First-principles data

## O vacancy with added F near the amorphous ZrO2/amorphous Al2O3 interface, 0.1 Å into the a-Al2O3 from interface 1
r2SCAN meta-GGA results
remark: one site in one model; a metastable level in HSE06; the glass itself may hold the carrier; the same calculation in HSE06 missed its lab check
E(0/-1) − E_V, with E_V of amorphous ZrO2: 3.71 eV